orthorhombic Zr₃HfTi₂GeSi₂ (space group Amm2) was studied in HSE (remark: doubtful: it includes the strain energy of another functional's geometry), where its energy of mixing from Zr3Ti3GeSi2 and Zr3Hf3GeSi2 in the P-62m structure equals 7.583 meV/atom.